Simulation summary

When B2Al2NP3 (P3m1, #156) (under uniaxial strain of +0.5% in the [11-20] direction) is calculated with hybrid DFT (HSE06), the calculated band gap is 0.47 eV.
When MoLi2Na2O4 (C2/m, #12) is calculated with DFT (PBEsol), the unit cell dimension a is 10.71 Å, the length of lattice vector b is 3.191 Å, the c-axis lattice parameter is 7.608 Å, the density is 3.554 g/cc, the mean nearest-neighbour distance is 2.030 Å and the ∠(a, c) of the conventional cell is 127.8 deg.
When ordered Ba0.75Ca0.25S (P4/mmm, #123) (using the Ba3CaSe4 cell parameters) is calculated with HSEsol, the calculated band gap is 3.12 eV.
We ran DFT (LDA) on Sr3Al3Ge2TaO14 (P321, #150) and found that its effective mass of electrons is 0.45 mₑ.